Within PBE0-D3(BJ), gaseous [Ag(NH2)]2 is found to have a shortest Ag–N bond distance between the central atom and a ligand of 2.224 angstrom, a longest Ag–N distance from central atom to ligand of 2.227 angstrom, a central Ag atomic charge from intrinsic atomic orbitals of 0.56 e, a QTAIM charge on the central Ag of 0.48 e and a d(M···M), M = central atom of 2.741 angstrom.
gaseous [Ag(NEt2)]2 was studied in PBE0-D3(BJ), where its shortest Ag–N bond distance between the central atom and a ligand equals 2.268 angstrom, its longest Ag–N distance from central atom to ligand equals 2.271 angstrom, its central Ag atomic charge from intrinsic atomic orbitals equals 0.53 e, its QTAIM charge on the central Ag equals 0.45 e and its d(M···M), M = central atom equals 2.675 angstrom.